DFT results

Formula	Space group	System	Functional	Remark	Result
wurtzite GaN	-	As on the N site paired with O on the N site	r²SCAN	-	(2+/+) double donor level above the valence band -0.27 eV
C$_{28}$H$_{26}$Mn$_2$N$_4$O$_{10}$	P$\bar{1}$, no. 2	(110) surface plane, H-terminated, with MnCH beneath	r²SCAN+rVV10	-	surface energy per unit area 0.31 J/m^2
YPd$_2$Ge$_2$	I4/mmm, no. 139	(101) surface plane, Pd-terminated, with Ge beneath	r²SCAN	-	E$_{vac}$ − E$_F$ 4.81 eV
YbOs$_2$Si$_2$	I4/mmm, no. 139	(103) surface plane, Os-terminated, with Si beneath	r²SCAN	-	E$_{vac}$ − E$_F$ 4.41 eV
Rb$_4$Fe$_2$O$_5$	C2/c, no. 15	(11$\bar{1}$) surface plane, RbO-terminated, with Rb beneath	r²SCAN+U	-	surface energy per unit area 0.29 J/m^2
Ba2BiInSe5	Cmc21	Se vacancy, site 4a at 0 0.5 0.91	r²SCAN+rVV10 with HSE06 band edges	further charges may be stable	(2+/0) transition level above the valence band 0.83 eV; (2+/0) transition level below the conduction band 0.95 eV
cubic HoCu₄Ag	No. 216	(110) surface, outermost layer half a layer of Cu, subsurface HoCu₂Ag	r²SCAN	-	surface energy per unit area 1.66 J/m^2
ordered Sr$_{0.5}$Ca$_{1.5}$Ge	Pmc2$_1$, no. 26	vacancy on the Ge sublattice, on the 2a site, fractional coordinates 0, 0.36, 0.76	r²SCAN with HSE06 band edges	further charges may be stable	zero-phonon line for hole capture in charge state +1 0.48 eV; d$_{FC}$ (hole capture, initial charge state +1) 0.16 eV; mean phonon energy ħω for hole capture at q = +1 21 meV; lower bound to the Huang-Rhys S factor for hole capture at a centre in charge state +1 7.8; classical barrier ΔE$_b$ for non-radiative hole capture in the +1 charge state 0.16 eV; free-to-bound emission peak (radiative hole capture, initial q = +1) 0.32 eV
ordered Cd$_{0.5}$Zn$_{0.5}$Te	P3m1, no. 156	Gd on the Cd site	HSE06	4f levels left out	(+/0) donor level above the valence band 1.67 eV; donor ionization energy (+/0) 0.02 eV
ZnPtSbO6	P-31c	(10-13) surface, ending in half a plane of O over Zn, O, PtO, half a plane of O and SbO	r²SCAN	-	E$_{vac}$ − E$_F$ 6.87 eV
Ga$_2$SiS	I$\bar{4}$2d, no. 122	S interstitial, at the chemical potential limit most favorable to the defect	r²SCAN with HSE06 band edges	further charges may be stable	defect formation energy at the valence band maximum (q = 0) 2.43 eV; defect formation energy at the valence band maximum (q = -1) 4.31 eV; defect formation energy at the valence band maximum (q = -2) 6.07 eV
Cs$_2$GeSe$_3$	C2/m, no. 12	(11$\bar{1}$) surface plane, Cs-terminated, with Se beneath	r²SCAN+rVV10	-	theoretical surface band gap 2.03 eV